DFT results

Calculations on LaPt2Ga in No. 166 with HSE06 yield a calculated electronic band gap of 0.00 eV.
Calculations on SrSc2O4 in P21/m with r2SCAN yield a softest optical mode frequency at q = 0 (negative if unstable) of 84.64 cm^-1, a mean clamped-ion dielectric constant of 3.821 and a polarization-averaged long-wavelength refractive index of 1.955.
Calculations on TiSi2C3 in No. 25 with PBEsol yield a Hill shear modulus of 87.25 GPa, a Hill-averaged Young's modulus of 228.4 GPa, a VRH Poisson's ratio of 0.309, a polycrystalline longitudinal sound velocity of 9.544 km s⁻¹ and an isotropic aggregate VS of 5.016 km s⁻¹.
With PET-OMAD-S (machine-learned potential), we obtain for Lu4SnC2Sb in P-6m2 (on the lattice of Sc4SnC2Sb) (remark: without LO-TO splitting) an ω_max(Γ) of 541 cm^-1.
Calculations on Ge5Si3 in No. 6 (ε_biax = +3.6% in the (001) plane, all other strains zero) with PBEsol yield a strain energy Es of 31.79 meV atom⁻¹ and a mean in-plane stress σ∥ (positive = tensile) of 5.974 GPa.
With r2SCAN, we obtain for VSe2 in No. 62 (with the lattice vectors of HfSe2) (remark: doubtful) a softest optical mode frequency at q = 0 (negative if unstable) of -79.14 cm^-1.
Calculations on FrRb2Ag3Sb2 in No. 166 with PET-MAD-S 1.6 (machine-learned potential) yield a Hill shear modulus of 8.66 GPa, a Hill-averaged Young's modulus of 22.57 GPa, a C11 of 29.64 GPa, a C12 of 13.39 GPa, a C13 of 13.61 GPa and a C33 of 31.27 GPa.
With PET-OMAD-S (machine-learned potential), we obtain for GeS2 in No. 43 ([001]–[010] shear strain: +3%) a strain energy Es of 0.472 meV atom⁻¹ and a τ of 0.177 GPa.
Calculations on NaHg2AlS4 in I-42m with r2SCAN yield a ΔHf of -0.82 eV atom⁻¹.
Calculations on Hf2SnSiO8 in No. 119 with WC (remark: doubtful) yield a hole conductivity effective mass (directional harmonic mean) of 3.562 mₑ.
With r2SCAN, we obtain for NaHS in No. 11 a softest optical mode frequency at q = 0 (negative if unstable) of 83.29 cm^-1.
Calculations on BaSr3Bi2O in No. 71 with PBEsol yield a ΔHf of -1.48 eV atom⁻¹.
With HISS, we obtain for Ba2Mg3CdGe4 in C222 a DOS within ~0.4 eV of EF of 0.175 states/eV per atom and a mixing enthalpy with respect to I4/mmm BaMg2Ge2 and I4/mmm BaCd2Ge2 of -9.130 meV atom⁻¹.
With r2SCAN, we obtain for Sn2Si3 in No. 12 a ΔHf of 0.12 eV atom⁻¹.
With OFR2, we obtain for Ta5W in No. 12 a mean atomic volume of 17.4 Å^3/atom.
Calculations on TaMoRu4Rh2 in No. 123 with PBEsol yield a ΔHf of -0.22 eV atom⁻¹.
With LDA, we obtain for InGa4P2As3 in No. 160 a hole conductivity effective mass (directional harmonic mean) of 0.082 mₑ.
Calculations on InGa2P3 in No. 12 with PBEsol (remark: without LO-TO splitting) yield an ω_max(Γ) of 456 cm^-1.
With HSE06, we obtain for FrYSe2 in No. 166 (remark: without LO-TO splitting) an ω_max(Γ) of 203 cm^-1.
Calculations on Sn3Pb3Si4Ge2 in No. 8 with WC yield a DOS within ~0.4 eV of EF of 0.091 states/eV per atom.
With TASK, we obtain for Be2SbN3 in Cmc21 a calculated electronic band gap of 2.75 eV.
Calculations on Ge6S2Te3Se in No. 8 with B3LYP yield a calculated electronic band gap of 1.09 eV.
Calculations on 1T-PtSe2 ([11-20]–[0001] shear strain: +2.25%) with optB88-vdW (remark: without LO-TO splitting) yield an ω_max(Γ) of 216 cm^-1.
With r2SCAN, we obtain for InAlB2N4 in No. 6 a mean atomic volume of 9.1 Å^3/atom.